Calculated properties

Within r2SCAN meta-GGA, As2Ni9Ta (P4/mmm) is found to have a net spin moment with SOC of 1.87 μB per formula unit.